First-principles data

When a Ga atom (neighbours O at 1.91, 1.95, 1.98 and 2.02 Å; H at 1.67 Å; nearest metal Ga at 2.89 Å; 1.67 Å from the defect) at an O vacancy holding one H (charge +1; as H on metal; the missing O was bonded to 2 Ga and 1 Zn; nearest metals Ga at 1.9 Å, Zn at 1.9 Å, Ga at 2.4 Å, Ga at 2.4 Å and Ga at 3.4 Å) in non-crystalline In–Ga–Zn oxide with [In]:[Ga]:[Zn] = 2:1:1 is calculated with HSE06 ΔSCF on r²SCAN geometries (remark: not checked against measurements; a learned potential made the glass; without the cell's charged background, about 0.2 eV higher per unit of positive charge), the Ga 2p core-level binding energy shift relative to the Ga average in the defect-free film is 0.49 eV. When a Ga atom (neighbours O at 1.95, 1.96, 1.98 and 1.99 Å; H at 1.72 Å; nearest metal Ga at 3.00 Å; 1.72 Å from the defect) at an O vacancy holding one H (charge +1; as H on metal; the missing O was bonded to 3 Ga; nearest metals Ga at 1.9 Å, Ga at 2.1 Å, Ga at 2.3 Å, In at 3.0 Å and Ga at 3.4 Å) in amorphous oxide of In and Ga in the atomic ratio 1:5 is calculated with LAK ΔSCF on r²SCAN geometries (remark: not checked against measurements; a learned potential made the glass; without the cell's charged background, about 0.2 eV higher per unit of positive charge), the Ga 2p core-level binding energy shift relative to the Ga average in the defect-free film is 0.53 eV. When a Ga atom (neighbours O at 1.85, 1.85 and 1.85 Å; H at 1.65 Å; nearest metal Zn at 3.03 Å; 1.65 Å from the defect) at an O vacancy holding one H (charge +1; as H on metal; the missing O was bonded to 2 Ga and 1 Zn; nearest metals Ga at 1.8 Å, Zn at 1.8 Å, Ga at 2.9 Å, Zn at 3.8 Å and Ga at 3.9 Å) in amorphous form of InGaZnO₄ is calculated with r²SCAN ΔSCF (remark: not checked against measurements; a learned potential made the glass; without the cell's charged background, about 0.2 eV higher per unit of positive charge), the Ga 2p core-level binding energy shift relative to the Ga average in the defect-free film is 0.56 eV. We ran PBEsol ΔSCF on HSE06 geometries on a Ga atom (bonded to 4 As at 2.48 to 2.49 Å; 9.1 Å into the In0.5Ga0.5As from the interface) in a stack of Al2O3 on In0.5Ga0.5As(110) (remark: atoms' shifts narrowly missed their lab check; one small model of the interface; the alloy is an ordered stand-in) and found that its ΔEB(Ga 2p) referenced to the average line position inside the In₀.₅Ga₀.₅As is 0.01 eV, its gallium 2p binding energy shift excluding final-state effects, measured from the average line inside the In₀.₅Ga₀.₅As is 0.01 eV and its total minus initial-state Ga 2p core-level shift (both relative to the mean line inside the In₀.₅Ga₀.₅As) is 0.00 eV. When a Ga atom (bonded to 3 O at 1.83 to 1.92 Å and 1 N at 1.91 Å; bonded to the added N; 0.5 Å into the amorphous InGaZn4O7 from the interface) at an O vacancy with added NH (charge 0; 1.2 Å into the amorphous InGaZn4O7 from the interface) in a stack of HfO₂ on InGaZn₄O₇ (both amorphous) is calculated with PBEsol ΔSCF on HSE06 geometries (remark: atoms' shifts narrowly missed their lab check; one small model of the interface), the EB − ⟨EB⟩ for Ga 2p (average taken inside the amorphous InGaZn₄O₇ without the defect) is -0.31 eV, the initial-state Ga 2p CLS vs. the mean line of the defect-free a-InGaZn₄O₇ interior is -0.17 eV and the final-state contribution to the Ga 2p core-level shift relative to the mean line inside defect-free amorphous InGaZn₄O₇ is -0.14 eV. When a Ga atom (neighbours O at 1.88, 1.92, 1.96 and 1.97 Å; H at 1.86 Å; nearest metal In at 3.01 Å; 1.86 Å from the defect) at an O vacancy holding one H (charge +1; as H on metal; the missing O was bonded to 3 In and 1 Ga; nearest metals Ga at 2.0 Å, In at 2.3 Å, In at 2.4 Å, In at 2.5 Å and In at 2.9 Å) in non-crystalline In–Ga–Zn oxide with [In]:[Ga]:[Zn] = 3:1:1 is calculated with LAK ΔSCF on r²SCAN geometries (remark: not checked against measurements; a learned potential made the glass; without the cell's charged background, about 0.2 eV higher per unit of positive charge), the Ga 2p core-level binding energy shift relative to the Ga average in the defect-free film is 0.34 eV. We ran HSE06 ΔSCF on r²SCAN geometries on a vacancy of Ga next to interstitial H in β-Ga2O3 [C2/m] (charge -2, on the Ga site with 4 O at 1.84 to 1.87 Å, the Ga site with 4 O at 1.84 to 1.87 Å and the Ga site with 4 O at 1.84 to 1.87 Å, atom: Ga with 6 O at 1.94 to 2.02 Å, part of the defect) (remark: such values missed their lab check, which had only other elements) and found that its Ga 2p core-level shift with respect to the site-averaged pristine bulk value is -0.75 eV. When a Ga atom (with a share of the trapped electrons; neighbours O at 1.86, 1.90 and 1.94 Å; nearest metal In at 2.76 Å; 3.07 Å from the defect) at interstitial H (charge -1; as a hydroxyl; nearest metals Zn at 2.7 Å, Ga at 2.7 Å, Zn at 2.7 Å, In at 2.8 Å and In at 3.0 Å) in non-crystalline In–Ga–Zn oxide with [In]:[Ga]:[Zn] = 4:2:3 is calculated with HSE06 ΔSCF on r²SCAN geometries (remark: not checked against measurements; a learned potential made the glass; metals trap two of the electrons, and in HSE06 such forms are almost never as stable as charge +1; includes a lasting rearrangement of the glass; without the cell's charged background, about 0.2 eV higher per unit of positive charge), the Ga 2p core-level binding energy shift relative to the Ga average in the defect-free film is -0.28 eV. When a Ga atom (neighbours O at 1.83, 1.87 and 1.88 Å; H at 1.59 Å; nearest metal In at 2.86 Å; 1.59 Å from the defect) at an O vacancy holding two H (charge +2; as one H on metal and a hydroxyl; the missing O was bonded to 1 In and 2 Ga; nearest metals Ga at 1.8 Å, In at 2.1 Å, Ga at 2.2 Å, In at 3.3 Å and Ga at 3.6 Å) in amorphous In-Ga oxide (In:Ga = 1:2) is calculated with r²SCAN ΔSCF (remark: not checked against measurements; a learned potential made the glass; the structure isn't a minimum in HSE06; without the cell's charged background, about 0.2 eV higher per unit of positive charge), the Ga 2p core-level binding energy shift relative to the Ga average in the defect-free film is -0.04 eV. When a Ga atom (bonded to 1 H at 1.60 Å and 3 N at 1.95 to 1.96 Å; 2.3 Å from the defect's centre; 0.7 Å into the GaN from the interface at the Ga face (0001) of GaN) at an N vacancy (charge -1; 1.5 Å into the amorphous Si3N4 from the interface at the Ga face (0001) of GaN) in a stack of GaN capped with Si₃N₄ on its polar surfaces is calculated with HSE06 ΔSCF (remark: atoms' shifts narrowly missed their lab check; one small model of the interface; a bond of the stack has broken), the Ga 2p CLS vs. the mean BE in the defect-free GaN interior is -0.49 eV. We ran r²SCAN ΔSCF on a Ga atom (neighbours O at 1.81, 1.83, 1.85 and 2.00 Å; nearest metal Ga at 2.83 Å; 2.19 Å from the defect) at an O vacancy (charge +2; the missing O was bonded to 2 In and 1 Ga; nearest metals In at 2.1 Å, In at 2.2 Å, Ga at 2.2 Å, In at 3.2 Å and In at 3.9 Å) in non-crystalline In–Ga–Zn oxide with [In]:[Ga]:[Zn] = 4:1:1 (remark: not checked against measurements; a learned potential made the glass; without the cell's charged background, about 0.2 eV higher per unit of positive charge) and found that its Ga 2p core-level binding energy shift relative to the Ga average in the defect-free film is 0.41 eV. We ran r²SCAN ΔSCF on HSE06 geometries on a Ga atom (bonded to 5 O at 1.82 to 2.03 Å; 4.1 Å from the defect's centre; 2.2 Å into the amorphous InGa3Zn2O8 from the interface) at C on O's site with added H (charge +4; spin moment 1 μB; 1.0 Å into the amorphous InGa3Zn2O8 from the interface) in a stack of amorphous HfO2 on amorphous InGa3Zn2O8 (remark: atoms' shifts narrowly missed their lab check; one small model of the interface; the mean of any spin-split line; includes a wider rearrangement of the stack; atoms move off their sites; a lower structure may be missing) and found that its Ga 2p core-level shift relative to the same atom in the defect-free structure is 0.49 eV. We ran r²SCAN ΔSCF on a Ga atom (with a share of the trapped electrons; neighbours O at 1.96, 1.97 and 1.99 Å; nearest metal Zn at 2.54 Å; 1.52 Å from the defect) at an O vacancy (charge 0; the missing O was bonded to 1 In, 1 Ga and 1 Zn; nearest metals Ga at 1.5 Å, Zn at 1.7 Å, In at 2.4 Å, Zn at 3.2 Å and In at 3.7 Å) in non-crystalline In–Ga–Zn oxide with [In]:[Ga]:[Zn] = 5:1:6 (remark: not checked against measurements; a learned potential made the glass) and found that its Ga 2p core-level binding energy shift relative to the Ga average in the defect-free film is -0.31 eV. When a Ga atom (bonded to 3 O at 1.86 to 1.89 Å and 1 N at 1.88 Å; bonded to the added N; 0.4 Å into the amorphous Al2O3 from the interface) at an O vacancy with added NH (charge 0; at the interface) in a stack of Al₂O₃ on InGaZn₄O₇ (both amorphous) is calculated with PBEsol ΔSCF on HSE06 geometries (remark: atoms' shifts narrowly missed their lab check; one small model of the interface; includes a wider rearrangement of the stack; atoms move off their sites; includes this model's interface dipole), the EB − ⟨EB⟩ for Ga 2p (average taken inside the amorphous InGaZn₄O₇ without the defect) is 0.23 eV, the initial-state Ga 2p CLS vs. the mean line of the defect-free a-InGaZn₄O₇ interior is 0.12 eV and the final-state contribution to the Ga 2p core-level shift relative to the mean line inside defect-free amorphous InGaZn₄O₇ is 0.11 eV. We ran HSE06 ΔSCF on r²SCAN geometries on a Ga atom (neighbours O at 1.81, 1.82, 1.85 and 1.89 Å; nearest metal Zn at 2.84 Å) in non-crystalline In–Ga–Zn oxide with [In]:[Ga]:[Zn] = 1:1:2 (no defects, quench #2) (remark: not checked against measurements; a learned potential made the glass) and found that its Ga 2p core-level binding energy shift relative to the Ga average in the defect-free film is 0.11 eV. We ran LAK ΔSCF on r²SCAN geometries on a Ga atom (neighbours O at 1.83, 1.85, 1.86 and 1.87 Å; nearest metal Ga at 2.99 Å) in non-crystalline In–Ga–Zn oxide with [In]:[Ga]:[Zn] = 1:1:4 (no defects, quench #3) (remark: not checked against measurements; a learned potential made the glass) and found that its Ga 2p core-level binding energy shift relative to the Ga average in the defect-free film is -0.04 eV. When a Ga atom (with a share of the trapped electrons; neighbours O at 1.88, 1.89 and 1.94 Å; nearest metal Zn at 2.75 Å; 1.46 Å from the defect) at an O vacancy (charge 0; the missing O was bonded to 2 In, 1 Ga and 1 Zn; nearest metals Ga at 1.5 Å, In at 1.9 Å, Zn at 2.0 Å, In at 2.6 Å and Ga at 3.0 Å) in non-crystalline In–Ga–Zn oxide with [In]:[Ga]:[Zn] = 3:1:2 is calculated with r²SCAN ΔSCF (remark: not checked against measurements; a learned potential made the glass), the Ga 2p core-level binding energy shift relative to the Ga average in the defect-free film is -0.49 eV. We ran LAK ΔSCF on r²SCAN geometries on a Ga atom (with a share of the trapped electrons; neighbours O at 1.84, 1.87 and 1.89 Å; nearest metal In at 2.83 Å; 1.77 Å from the defect) at an O vacancy (charge 0; the missing O was bonded to 2 In and 2 Ga; nearest metals Ga at 1.8 Å, In at 1.9 Å, Ga at 2.2 Å, In at 2.7 Å and Ga at 3.3 Å) in amorphous oxide of In and Ga in the atomic ratio 3:1 (remark: not checked against measurements; a learned potential made the glass; it may ionize in a larger cell) and found that its Ga 2p core-level binding energy shift relative to the Ga average in the defect-free film is -1.01 eV. We ran r²SCAN ΔSCF on a Ga atom (with a share of the trapped electrons; neighbours O at 1.91, 1.94, 2.10 and 2.25 Å; nearest metal Ga at 2.96 Å; 1.5 Å from the defect) at an O vacancy (charge 0; the missing O was bonded to 3 Ga; nearest metals Ga at 1.5 Å, Ga at 1.7 Å, Ga at 2.3 Å, Ga at 3.1 Å and Zn at 3.1 Å) in non-crystalline In–Ga–Zn oxide with [In]:[Ga]:[Zn] = 1:4:1 (remark: not checked against measurements; a learned potential made the glass) and found that its Ga 2p core-level binding energy shift relative to the Ga average in the defect-free film is -0.46 eV. When the gallium–lithium complex (GaZn–LiZn) in wurtzite ZnO (charge 0, atom: Ga with 4 O at 1.84 to 1.89 Å, part of the defect) is calculated with HSE06 ΔSCF on r²SCAN geometries (remark: such values missed their lab check, which had only other elements), the Ga 2p core-level binding energy shift relative to substitutional Ga on the Zn site in charge state +1 is -0.54 eV. We ran PBEsol ΔSCF on r²SCAN geometries on an antimony-on-gallium substitution (SbGa) in wurtzite GaN [#186] (charge +2, atom: Ga with 4 N at 1.92 to 2.01 Å, 3.3 Å from the defect) (remark: such values missed their lab check, which had only other elements) and found that its EB(Ga 2p) − EB(Ga 2p, perfect crystal) is 0.89 eV. We ran r²SCAN ΔSCF on a Ga atom (neighbours O at 1.87, 1.87, 1.94 and 1.95 Å; H at 1.68 Å; nearest metal Ga at 2.83 Å; 1.68 Å from the defect) at an O vacancy holding two H (charge 0; as two H on metals; the missing O was bonded to 2 Ga and 2 Zn; nearest metals Zn at 1.8 Å, Ga at 2.0 Å, Ga at 2.1 Å, Zn at 2.3 Å and Ga at 3.3 Å) in amorphous oxide of Ga and Zn in the atomic ratio 5:1 (remark: not checked against measurements; a learned potential made the glass) and found that its Ga 2p core-level binding energy shift relative to the Ga average in the defect-free film is -0.23 eV. We ran LAK ΔSCF on r²SCAN geometries on a Ga atom (neighbours O at 1.89, 1.90, 1.95, 1.95 and 2.04 Å; nearest metal In at 3.26 Å) in non-crystalline In–Ga–Zn oxide with [In]:[Ga]:[Zn] = 10:1:1 (no defects, quench #3) (remark: not checked against measurements; a learned potential made the glass) and found that its Ga 2p core-level binding energy shift relative to the Ga average in the defect-free film is 0.03 eV. When a Ga atom (neighbours O at 1.89, 1.92, 1.96, 2.03 and 2.06 Å; nearest metal In at 3.09 Å; 2.54 Å from the defect) at interstitial H (charge +1; as a hydroxyl; nearest metals Ga at 2.5 Å, Ga at 2.7 Å, In at 2.7 Å, In at 2.7 Å and Ga at 2.8 Å) in amorphous oxide of In and Ga in the atomic ratio 1:1 is calculated with LAK ΔSCF on r²SCAN geometries (remark: not checked against measurements; a learned potential made the glass; without the cell's charged background, about 0.2 eV higher per unit of positive charge), the Ga 2p core-level binding energy shift relative to the Ga average in the defect-free film is 0.59 eV.